Calculated properties

Crystal & Symmetry & Case & Theory & Remark & Formation energy E_f [eV] \\
\hline
TiAg2Al9 & P4/mmm & neutral aluminum monovacancy (site 2 of 4), 48-atom cell, from the pure elements & PET-OMAD-S (machine-learned potential) & - & 0.32 \\
CaPd2Ga3 & P6/mmm & neutral Ca interstitial, 36-atom cell, from the pure elements & DFT (PBEsol) & - & 1.40 \\
Cd7HgS7Se & R3m & neutral Se-on-S antisite (site 3 of 7), 48-atom cell, from the pure elements & HSE06 hybrid DFT & doubtful: it includes the strain energy of another functional's geometry & 0.07 \\
MoMnGaN & P-3m1 & neutral manganese-on-gallium antisite, 32-atom cell, from the pure elements & DFT-LDA & doubtful: it includes the strain energy of another functional's geometry & 0.88 \\